{"formula": "HgZn2Be2S5", "sg": "C2", "xc": "r²SCAN+rVV10", "ρ [g/cm^3]": 4.67, "formation energy ΔEcp relative to the most competing phases [meV atom⁻¹]": 30, "E_coh per atom [eV atom⁻¹]": 3.62}
{"formula": "orthorhombic Sr2AlO2N", "sg": "Pnma, orthorhombic", "xc": "HSE06", "magnetic moment [μ_B/atom]": 0.00}
{"formula": "rhombohedral KTiO(OH)3", "sg": "R3, rhombohedral", "xc": "HSE06", "magnetic moment [μ_B/atom]": 0.00}
{"formula": "monoclinic Li3SrCaPN4", "sg": "P2_1/m, monoclinic", "xc": "HSE06", "theoretical Eg^dir [eV]": 3.57, "bandgap calculated with spin–orbit coupling (SOC) [eV]": 3.47, "ρ [g/cm^3]": 3.37, "formation energy ΔEcp relative to the most competing phases [meV atom⁻¹]": -3}
{"formula": "Mg7Be15In2Te24", "sg": "P1", "xc": "HSEsol", "bandgap calculated with spin–orbit coupling (SOC) [eV]": 0.85, "ρ [g/cm^3]": 4.83, "formation energy ΔEcp relative to the most competing phases [meV atom⁻¹]": 87}
{"formula": "LiCa2AlSi2", "sg": "Pmc21", "xc": "r2SCAN", "magnetic moment [μ_B/atom]": 0.00}
{"formula": "orthorhombic MgMo2O5", "sg": "Cmcm, orthorhombic", "xc": "r²SCAN+U", "atomic volume [Å³ per atom]": 12.6}
{"formula": "BaCu9Ge4", "sg": "I4/mcm", "xc": "r2SCAN", "magnetic moment [μ_B/atom]": 0.00}
{"formula": "Cs6Li6Sc47In37Te96", "sg": "P-3m1", "xc": "r²SCAN+rVV10", "atomic volume [Å³ per atom]": 30.5}
{"formula": "orthorhombic CdIn2SnN4", "sg": "Pmn2_1, orthorhombic", "xc": "HSE06", "theoretical E_gap [eV]": 0.77}
{"formula": "monoclinic ZnV2O6", "sg": "C2/c, monoclinic", "case": "(110) slab", "xc": "r²SCAN+U+rVV10", "ionization potential (IP) [eV]": 8.76}
{"formula": "rhombohedral MoSi2N4", "sg": "R3m, rhombohedral", "xc": "HSE06", "theoretical Eg^dir [eV]": 2.88, "bandgap calculated with spin–orbit coupling (SOC) [eV]": 2.53, "measured": "MoSi2N4 (P-6m2): band gap 1.94 eV (film, 2D layer grown by CVD)"}
{"formula": "triclinic BaHo3(OH)10F·H2O", "sg": "P1, triclinic", "xc": "r2SCAN", "remark": "4f moments left out", "magnetic moment [μ_B/atom]": 0.00}
{"formula": "tetragonal NaInTe2", "sg": "I-42d, tetragonal", "xc": "HSE06+D3", "formation energy per atom [eV atom⁻¹]": -0.64}
{"formula": "tetragonal PbS2", "sg": "I4/mcm, tetragonal", "xc": "r2SCAN", "formation energy per atom [eV atom⁻¹]": -0.40}
{"formula": "cubic MgTe", "sg": "Fm-3m, cubic", "xc": "r²SCAN+rVV10", "formation energy per atom [eV atom⁻¹]": -0.99, "measured": "MgTe (wurtzite, P63mc): formation enthalpy -209.3 kJ/mol (298 K)"}